{"formula": "CeOs₂B₂", "sg": "Fddd", "xc": "r2SCAN", "density ρ [g cm⁻³]": 12.07, "energy above the convex hull of competing phases [meV per atom]": -59, "cohesive energy E_c [eV/atom]": 7.05, "Fermi-level density of states [per eV per atom]": 0.89}
{"formula": "RbKS", "sg": "Pnma", "xc": "r2SCAN", "density ρ [g cm⁻³]": 2.67, "energy above the convex hull of competing phases [meV per atom]": -8, "cohesive energy E_c [eV/atom]": 2.76}
{"formula": "BiO₂", "sg": "C2/c", "xc": "r2SCAN+rVV10", "density ρ [g cm⁻³]": 9.54, "energy above the convex hull of competing phases [meV per atom]": -13, "cohesive energy E_c [eV/atom]": 3.92}
{"formula": "Gd3Co2Ge4", "sg": "C2/m", "xc": "r2SCAN", "density ρ [g cm⁻³]": 8.44, "energy above the convex hull of competing phases [meV per atom]": 21, "cohesive energy E_c [eV/atom]": 4.80, "Fermi-level density of states [per eV per atom]": 0.38}
{"formula": "Al₂VO₅", "sg": "C2/c", "xc": "r2SCAN+U+rVV10", "density ρ [g cm⁻³]": 4.20, "energy above the convex hull of competing phases [meV per atom]": 37}
{"formula": "wolframite-type NiMoO4", "sg": "P2/c", "xc": "r2SCAN+U", "density ρ [g cm⁻³]": 5.69, "energy above the convex hull of competing phases [meV per atom]": -65}
{"formula": "ScTi₂N₂", "sg": "C2/m", "xc": "r2SCAN", "density ρ [g cm⁻³]": 4.61, "energy above the convex hull of competing phases [meV per atom]": 38, "cohesive energy E_c [eV/atom]": 6.30, "Fermi-level density of states [per eV per atom]": 0.38}
{"formula": "AgAl₃As₂Te₂", "sg": "P4̄m2", "xc": "r2SCAN", "density ρ [g cm⁻³]": 4.64, "energy above the convex hull of competing phases [meV per atom]": 34, "cohesive energy E_c [eV/atom]": 3.49}